Q: What does HSE06-D3(BJ)//r2SCAN+rVV10 give for the reaction Sn (second layer) + Si (top layer) → Sn (top layer) + Si (second layer) (direct exchange between the top two layers; the two bonded atoms swap places directly, with no adatom or vacancy to help) on Cl-terminated Si(001)-(2×1) under −3.0% biaxial strain (slab model with a 2.22 nm² lateral cell) (remark: not checked against measurements)?
A: The activation energy is 2.55 eV, the activation energy for the back reaction is 2.62 eV and the overall reaction barrier, maximum energy rise from any state to a subsequent state is 2.71 eV.

Task: estimate the optB88-vdW//r2SCAN+rVV10 result for the reaction Mo(cht)(CO)3 → C10H7MoO3* + H* (by C-H scission; Mo(cht)(CO)3 = tricarbonyl(cycloheptatriene)molybdenum) on native copper oxide modeled as Cu2O(100) with 5.6 bridging OH nm⁻² (1.43 nm² of surface per supercell) (remark: r2SCAN+rVV10 missed its lab check on barriers).
Answer: barrier height measured from the adsorbed state 1.64 eV and TS energy relative to separated reactants 0.65 eV

Task: estimate the RPBE//r2SCAN+rVV10 result for the reaction SiH2Cl2(g) → SiHCl2* + H* (dissociative adsorption) at the two atoms of one dimer (bare Si and bare Si) on clean Si(001)-2×1, with one Sb atom just under the site (2.36 nm² cell) (remark: r2SCAN+rVV10 missed its lab check on barriers).
Answer: ΔE‡ (from the adsorbed state) 0.31 eV, transition state energy with respect to the isolated reactants 0.48 eV, activation energy for the back reaction 1.90 eV and overall reaction barrier, maximum energy rise from any state to a subsequent state 0.48 eV

Q: What does r2SCAN+rVV10 give for the etch step (*O)2Si(CH3)2 + HCl(g) → (*O)SiCl(CH3)2 + *OH (HCl breaking the Si-O back bond) on amorphous SiO2 with 4.1 Si-CH3 per nm² (at the Si that starts bonded to O at 1.64, O at 1.65, C at 1.84 and C at 1.85 Å, whose 1.65 Å bond breaks, 1.45 nm² cell) (remark: this method missed its lab check on barriers; may include the release of crowding strain; one patch of a glass that a learned potential made; one site of one small amorphous model)?
A: The barrier height ΔE‡ above the adsorbed pre-reaction complex is 1.38 eV, the barrier height relative to the separated reactants is 1.06 eV and the energy barrier for the reverse reaction is 0.69 eV.

Task: estimate the r2SCAN+rVV10 result for the etch step *NH + HCl(g) → Cl (on 1 Ti) + *NH-H (HCl splitting its H-Cl bond; once the site has reacted with 1 HCl) on (100)-oriented TiN with a clean surface (periodic surface cell, 1.16 nm² in area) (remark: not checked against measurements; a barrierless path may exist).
Answer: barrier height measured from the adsorbed state 0.50 eV, TS energy relative to separated reactants -0.13 eV and energy barrier for the back reaction 0.43 eV

Task: estimate the optB88-vdW//r2SCAN+rVV10 result for the reaction [C2H5O]* + Hf(NMe2)4 → NMe2* + [C2H5O]Hf(NMe2)3 (Hf(NMe2)4 = tetrakis(dimethylamido)hafnium) at a full inhibitor layer of ethanol (bound by EtOH + OH* → C2H5O* + H2O; 3.4 per nm²) on Mo native oxide, modeled as a-MoO3 with 4.1 OH/nm² (1.46 nm² of surface per supercell) (remark: not checked against measurements; from a constrained structure, not a true saddle; its electronic state is in doubt; one patch of a glass that a learned potential made).
Answer: barrier height measured from the adsorbed state 0.16 eV

Q: What does optB88-vdW//r2SCAN+rVV10 give for the reaction O-H* + WF6 → O-WF5* + HF on disordered RuO2 layer on Ru(0001), with 3.8 OH per nm² (a model of ruthenium's native oxide) (1.57 nm² of surface per supercell) (remark: r2SCAN+rVV10 missed its lab check on barriers; a lower path may exist; includes a rearrangement of the surface; its electronic state is in doubt; one patch of a glass that a learned potential made)?
A: The barrier height measured from the adsorbed state is 0.83 eV.

Q: What does optB88-vdW//r2SCAN+rVV10 give for the reaction SiPh(OMe)3 → SiPh(OMe)2* + OMe* (SiPh(OMe)3 = trimethoxy(phenyl)silane) on clean tungsten (110) surface (1.13 nm² of surface per supercell) (remark: r2SCAN+rVV10 missed its lab check on barriers; crowded by its periodic images)?
A: The barrier height measured from the adsorbed state is 0.65 eV and the TS energy relative to separated reactants is -3.11 eV.

Q: What does rev-vdW-DF2//r2SCAN+rVV10 give for the ligand transfer F* + Al(CH3)3 → CH3* + AlF(CH3)2, which hands CH3 to a top Zn atom (originally bonded to 5 F) on ZnF2(110) facet (periodic surface cell, 1.65 nm² in area) (remark: r2SCAN+rVV10 missed its lab check on barriers; a lower path may exist; no saddle was found; the barrier may be largely the molecule's release from another site)?
A: The barrier height measured from the adsorbed state is 1.34 eV.

Task: estimate the r2SCAN+rVV10 result for the reaction GeH3SiH3(g) → GeH2SiH3* + H* (dissociative adsorption) at two neighbouring rebonded atoms at a step's foot (bare Si and bare Si) on otherwise H-passivated Si(001)-2×1 surface with rebonded SB steps (slab model with a 4.73 nm² lateral cell) (remark: this method missed its lab check on barriers).
Answer: ΔE‡ (from the adsorbed state) 0.01 eV, transition state energy with respect to the isolated reactants -0.43 eV, activation energy for the back reaction 2.29 eV and overall reaction barrier, maximum energy rise from any state to a subsequent state 0.01 eV

Q: What does HSE06-D3(BJ)//r2SCAN+rVV10 give for the reaction O-H* + RuCp2 → O-Ru(C5H5)* + CpH (RuCp2 = bis(cyclopentadienyl)ruthenium) on β-Si3N4(0001) with surface group densities of 6.0 nm⁻² (OH) and 6.0 nm⁻² (NH) (1.50 nm² of surface per supercell) (remark: r2SCAN+rVV10 missed its lab check on barriers; the slab has a lower form)?
A: The barrier height measured from the adsorbed state is 2.01 eV and the TS energy relative to separated reactants is 1.30 eV.

Task: estimate the r2SCAN+rVV10 result for the etch step SF6(g) → 2 F (each on 2 Hf) + SF4 (on 1 O) (SF6 breaking its S-F bond) on m-HfO2(001), clean surface (periodic surface cell, 1.06 nm² in area) (remark: not checked against measurements; the surface is metastable, as it has a lower form).
Answer: barrier height measured from the adsorbed state 1.09 eV, TS energy relative to separated reactants 0.64 eV, energy barrier for the back reaction 4.30 eV and overall activation energy, taken as the largest climb from any state to a later one 1.09 eV

Task: estimate the optB88-vdW//r2SCAN+rVV10 result for the reaction MoOF4 → MoOF3* + F* on hydroxylated m-ZrO2(-111) with 4.5 bridging OH/nm² (1.33 nm² of surface per supercell) (remark: r2SCAN+rVV10 missed its lab check on barriers; includes a rearrangement of the surface).
Answer: barrier height measured from the adsorbed state 1.25 eV

Q: What does rev-vdW-DF2//r2SCAN+rVV10 give for the reaction H* + H* → H2(g) (recombinative desorption) at the two atoms of one dimer (Ge-H and Sn-H) on Ge(001)-(2×1) with all other surface sites capped by Cl (slab model with a 2.56 nm² lateral cell) (remark: r2SCAN+rVV10 missed its lab check on barriers; the surface rearranged as it relaxed)?
A: The activation energy is 1.44 eV and the reverse reaction barrier relative to the adsorbed product state is 1.03 eV.

Task: estimate the HSE06-D3(BJ)//r2SCAN+rVV10 result for the reaction Si2H6(g) → Si2H5* + H* (dissociative adsorption; Si2H5 goes to the Ge atom and H to the Si atom) at two neighbouring rebonded atoms at a step's foot (bare Si and bare Ge) on otherwise H-passivated Si(001)-2×1 surface with rebonded SB steps (slab model with a 4.73 nm² lateral cell) (remark: r2SCAN+rVV10 missed its lab check on barriers).
Answer: ΔE‡ (from the adsorbed state) 0.14 eV, transition state energy with respect to the isolated reactants -0.59 eV, activation energy for the back reaction 2.05 eV and overall reaction barrier, maximum energy rise from any state to a subsequent state 0.14 eV

Task: estimate the r2SCAN+rVV10 result for the reaction Si-N + HBr → Si-Br + H-N of one molecule with one Si-N bond in hydrogenated amorphous silicon carbonitride (SiCN:H) with 39% H (modelled as Si36N22C28H54) (at the bond with the lowest transition state found) (remark: barely checked against measurements; the glass is a bond-switching model; probably about 0.2 eV too low, to judge by coupled cluster on molecules).
Answer: reaction barrier measured from the molecule's most stable state beside the bond 0.31 eV

Q: What does PBE0-D3(BJ) on r2SCAN+rVV10 geometries give for the reaction Al-O + H2S → Al-SH + H-O of one molecule with one Al-O bond in Al2O3 glass (for the bond with the lowest-lying transition state identified) (remark: barely checked against measurements; a learned potential made the glass; probably about 0.2 eV too low, to judge by coupled cluster on molecules; the search is unsure in glasses with a metal; the molecule may have easier ways to react; the attacked bond doesn't fully break; a higher saddle may lie on the way)?
A: The reaction barrier measured from the molecule's most stable state beside the bond is 0.31 eV.

Task: estimate the HSE06-D3(BJ)//r2SCAN+rVV10 result for the reaction N-H* + AlBr3 → N-AlBr2* + HBr (first ligand exchange) on NH2/H-terminated AlN(10-10), with one NH2 per surface Al and one H per surface N (slab model with a 0.93 nm² lateral cell) (remark: r2SCAN+rVV10 missed its lab check on barriers).
Answer: ΔE‡ (from the adsorbed state) 0.53 eV, transition state energy with respect to the isolated reactants -2.20 eV, reverse reaction barrier relative to the adsorbed product state 0.61 eV and energetic span δE, max(E_j − E_i) with state j after state i, desorption included 1.51 eV

Task: estimate the HSE06-D3(BJ)//r2SCAN+rVV10 with a ωB97M-V cluster correction result for the etch step (*Ge)2GeF2 + HF(g) → (*Ge)GeF3 + *GeH (HF breaking the Ge-Ge back bond; once the site has reacted with 1 HF) on slab of Ge(111) whose top-layer atoms are each capped with one H (simulation box with 1.25 nm² in-plane area) (remark: r2SCAN+rVV10 missed its lab check on barriers).
Answer: barrier height ΔE‡ above the adsorbed pre-reaction complex 1.95 eV, barrier height relative to the separated reactants 1.55 eV and energy barrier for the reverse reaction 1.64 eV

Task: estimate the HSE06-D3(BJ)//r2SCAN+rVV10 result for the reaction SiH3CH3(g) → SiH2CH3* + H* (dissociative adsorption) at the two atoms of one dimer (bare Si and bare Si) on clean Si0.75Ge0.25(001)-(2×1) surface (slab model with a 2.41 nm² lateral cell) (remark: r2SCAN+rVV10 missed its lab check on barriers; one random arrangement of the alloy).
Answer: ΔE‡ (from the adsorbed state) 0.46 eV, transition state energy with respect to the isolated reactants -0.35 eV, activation energy for the back reaction 2.02 eV and overall reaction barrier, maximum energy rise from any state to a subsequent state 0.46 eV

Task: estimate the r2SCAN+rVV10 result for the etch step COF2(g) → COF (on 1 O and 1 Ti) + F (on 1 Ti) (COF2 breaking its C-F bond) on bare tetragonal SrTiO3(001), TiO2-ended (1.21 nm² cell) (remark: not checked against measurements; no saddle was found).
Answer: barrier height measured from the initial state of the reaction path 0.00 eV

Task: estimate the RPBE//r2SCAN+rVV10 result for the reaction SiH4(g) + Cl* → H* + SiH3Cl(g) (exchange with a surface group; the two bonds swap partners) at a surface Si atom on Cl-covered Si(001)-2×1, with one P atom just under the site (slab model with a 2.36 nm² lateral cell) (remark: not checked against measurements).
Answer: ΔE‡ (from the adsorbed state) 1.92 eV, transition state energy with respect to the isolated reactants 2.00 eV and reverse reaction barrier relative to the adsorbed product state 1.05 eV

Task: estimate the RPBE//r2SCAN+rVV10 result for the reaction O-H* + GaMe3 → O-GaMe2* + CH4 (first ligand exchange) on hydroxylated wurtzite ZnO(0001) with 5.6 bridging OH/nm² (slab model with a 1.08 nm² lateral cell) (remark: r2SCAN+rVV10 missed its lab check on barriers; a more strongly bound state lies off this path; the polar slab has an unscreened field).
Answer: ΔE‡ (from the adsorbed state) 0.74 eV

Q: What does HSE06-D3(BJ)//r2SCAN+rVV10 give for the reaction MoF6 → MoF5* + F* on non-crystalline TiO2 with 4.1 surface OH groups per square nanometer (1.46 nm² of surface per supercell) (remark: r2SCAN+rVV10 missed its lab check on barriers; a lower path may exist; one patch of a glass that a learned potential made)?
A: The barrier height measured from the adsorbed state is 0.43 eV and the TS energy relative to separated reactants is -0.44 eV.

Task: estimate the r2SCAN+rVV10 result for the reaction SiHCl3(g) → SiCl3* + H* (dissociative adsorption; SiCl3 goes to the C atom and H to the Si atom) at an atom of a step's edge and the lower terrace's nearest (bare Si and bare C) on stepped 4H-SiC(000-1) surface with bilayer steps, H-terminated except at the reaction site (slab model with a 2.62 nm² lateral cell) (remark: this method missed its lab check on barriers; no saddle was found).
Answer: forward barrier from the beginning of the reaction path 0.00 eV

Task: estimate the rev-vdW-DF2//r2SCAN+rVV10 result for the reaction O-In(NMe2)2* + H2O → O-In(NMe2)(OH)* + HNMe2 (co-reactant's ligand exchange; following O-H* + In(NMe2)3 → O-In(NMe2)2* + HNMe2; the grafted In is bonded to one O and one OH of the surface) on non-crystalline InGaZnO4 with 6.9 surface OH per nm² (slab model with a 1.16 nm² lateral cell) (remark: r2SCAN+rVV10 missed its lab check on barriers; a barrierless path may exist; one patch of a glass that a learned potential made).
Answer: ΔE‡ (from the adsorbed state) 0.35 eV, transition state energy with respect to the isolated reactants -0.29 eV, reverse reaction barrier relative to the adsorbed product state 0.99 eV and energetic span δE, max(E_j − E_i) with state j after state i, desorption included 1.31 eV

Task: estimate the optB88-vdW//r2SCAN+rVV10 result for the reaction ethanedithiol → C2H5S2* + H* (by S-H scission; ethanedithiol = 1,2-ethanedithiol) on clean copper (111) surface (0.88 nm² of surface per supercell) (remark: r2SCAN+rVV10 missed its lab check on barriers).
Answer: barrier height measured from the adsorbed state 0.42 eV and TS energy relative to separated reactants -0.54 eV

Task: estimate the r2SCAN on r2SCAN+rVV10 geometries result for the reaction Si-H + H2O → Si-OH + H2 of one molecule with one Si-H bond in amorphous H12Si108 (a-Si:H, 10 at.% H) (at one 1.5 Å bond picked for a low transition state, with the attacked Si bonded to H at 1.50, Si at 2.30, Si at 2.32 and Si at 2.32 Å, and the leaving H to 1 Si) (remark: barely checked against measurements; a learned potential made the glass; probably about 0.2 eV too low, to judge by coupled cluster on molecules).
Answer: reaction barrier measured from the molecule's most stable state beside the bond 1.63 eV

Task: estimate the rev-vdW-DF2//r2SCAN+rVV10 result for the reaction AsH2C(CH3)3(g) → AsHC(CH3)3* + H* (dissociative adsorption; AsHC(CH3)3 goes to the In atom and H to the P atom) at two bonded surface atoms (bare In and bare P) on clean InP(110) (1.47 nm² cell) (remark: r2SCAN+rVV10 missed its lab check on barriers).
Answer: intrinsic activation energy (adsorbed state to transition state) 1.04 eV, E_TS relative to the separated reactants 0.17 eV and backward energy barrier 1.20 eV

Task: estimate the r2SCAN+rVV10 result for the etch step *PtCl + *Cl → PtCl2(g) (the Pt is an adatom, and takes Cl from the terrace) on Pt(111) with 0.9 Cl per nm² on its terrace (1.07 nm² cell) (remark: not checked against measurements; its electronic state is in doubt; the saddle may be that of another motion).
Answer: activation energy 0.29 eV and activation energy of the reverse reaction, measured from the adsorbed products 0.11 eV